DFT results

InGaAlSb3 in P3m1 | SCAN (remark: doubtful: it includes the strain energy of another functional's geometry) | enthalpy of formation -0.2 eV/atom
Nb2MoVO8 in Pm, +1% axial strain in the [100] direction | MACE-MPA-0 (machine-learned potential) (remark: doubtful: it relaxed to a cell whose proportions differ from the given one's by over 8%) | strain-induced change in total energy 0.340 meV atom⁻¹ | uniaxial stress σ (positive in tension) 0.886 GPa